Calculations on Lu substituting for Mg (4-fold site) in Mg3BN3 (P4/mmm) (1 in 12) with DFT (PBEsol) yield a ΔE$_{sub}$ of -1.23 eV.
With hybrid DFT (HSE06), we obtain for neutral Sc on the Ag site (ScAg) in AgPdSc$_2$ (#123) (32-atom cell, chemical potentials of the pure elements) (remark: doubtful: it includes the strain energy of another functional's geometry) a formation energy of 1.24 eV.
Calculations on Si substituting for N (SiN) in TaNaN$_2$ (#122) (1/16 substitution) with SCAN+rVV10 yield a total magnetization of the cell of 1 μB and a largest on-site spin moment of 0.206 μB.
With hybrid DFT (HSE06), we obtain for Pd$_2$LaBaSb$_2$(11$\bar{2}$0) surface (#164) (4.6 Å thick layer) a calculated VBM–CBM gap of 0.00 eV.
Calculations on Pb$_2$Si (#225) with rSCAN (remark: doubtful) yield an average DOS within approximately ±0.4 eV of the Fermi level of 0.459 states/eV per atom.
Calculations on a (100) thin film of Ga$_2$HfY$_2$ (approximately 14 Å thick, indexed in the ordered unit cell, with Pb on the outermost Ga sites) with DFT (PBEsol) yield a WF of 3.52 eV.
With DFT (r2SCAN), we obtain for PdSr$_3$P$_4$ (#71) an average DOS within approximately ±0.2 eV of the Fermi level of 0.213 states/eV per atom.
Calculations on Sb substituting for Pt (SbPt) in fluorite-type Sn$_2$Pt (1/8 substitution) with hybrid DFT (HSE06) (remark: doubtful: it includes the strain energy of another functional's geometry) yield a ΔE$_{sub}$ of 3.41 eV.
Calculations on Hg substituting for Al (HgAl) in Al$_2$Zn$_2$La (#139) (1/10 substitution) with AM05 yield an average DOS within approximately ±0.4 eV of the Fermi level of 0.361 states/eV per atom.
With hybrid DFT (HSE06), we obtain for As substituting for N (AsN) (site 2 of 5) in AlN (#160) (1/35 substitution) (remark: doubtful: two programs disagree under PBEsol) a ΔE$_{sub}$ of 5.21 eV.
Calculations on MoTa$_2$ZrC$_3$ (#8) with PBEsol+DMFT yield a largest local d moment surviving at long times in the paramagnet of 0.014 μB, an instantaneous d-shell moment (maximum over sites) of 1.724 μB and a quasiparticle mass enhancement of 1.020.
Calculations on Te substituting for Se (TeSe) in GeSe$_2$ (#122) (1/32 substitution) with r2SCAN+rVV10 (remark: doubtful: it includes the strain energy of another functional's geometry) yield a ΔE$_{sub}$ of 0.51 eV.
Calculations on a 2D sheet of SnHf$_3$Se$_8$ (#10) (number of layers: 1) with PET-MAD-S 1.6+D3(BJ) (machine-learned potential) yield a cleaving energy of 0.33 J m-2.
Calculations on In$_3$Te(0 0 1) surface (#62) (9.7 Å thick layer) with OFR2 yield a calculated VBM–CBM gap of 0.00 eV.
With DD-RSH-CAM, we obtain for rhombohedral BiAlO3 (R3c) a calculated largest gap near E$_F$ of 4.887 eV and a calculated energy of the lowest unoccupied state relative to the highest occupied state of 4.887 eV.
With r2SCAN+D3(BJ)-ATM, we obtain for Rh$_5$Ge$_3$ (#55) an average DOS within approximately ±0.4 eV of the Fermi level of 0.505 states/eV per atom.
With DFT (r2SCAN), we obtain for Pd$_2$BaGe(11$\bar{2}$0) surface (#166) (8.7 Å thick layer) a mean nearest-neighbour distance of 2.701 angstrom, a film thickness measured between the outermost atomic centers of 7.138 angstrom and a minimum distance between any two atoms of 2.510 angstrom.
With hybrid DFT (HSE06), we obtain for Ta substituting for Al (TaAl) (6-fold site) in Al$_3$Cu$_2$ (#164) (1/27 substitution) an average DOS within approximately ±0.4 eV of the Fermi level of 0.262 states/eV per atom.
Calculations on Al$_4$Mo(1 0 0) surface (#87) (13.1 Å thick layer) with DFT (r2SCAN) yield a WF of 4.63 eV.
With PBEsol+D3(BJ), we obtain for BiSnAg (#166) (remark: doubtful: it includes the strain energy of another functional's geometry) a ΔE$_f$ of 0.12 eV per atom.
Calculations on Mo substituting for Pt (MoPt) in L12 AgPt$_3$ (1/24 substitution) with DFT (PBEsol) yield an average DOS within approximately ±0.4 eV of the Fermi level of 0.801 states/eV per atom.
Calculations on a neutral Zn-site vacancy (VZn) (5-fold site) in Ga$_4$Zn$_3$Sr$_2$Si (#115) (supercell of 30 atoms) with DFT (PBEsol) yield an average DOS within approximately ±0.4 eV of the Fermi level of 0.353 states/eV per atom.
Calculations on Co substituting for Ni (CoNi) in NiCaBa$_3$ (#166) (1/7 substitution) with DFT (PBEsol) yield a ΔE$_{sub}$ of 0.91 eV.
Calculations on neutral Nb on the W site (NbW) (site 3 of 3) in W$_3$NbS$_3$Se$_5$ (#156) (supercell of 36 atoms) with rVV10 yield an average DOS within approximately ±0.4 eV of the Fermi level of 0.378 states/eV per atom.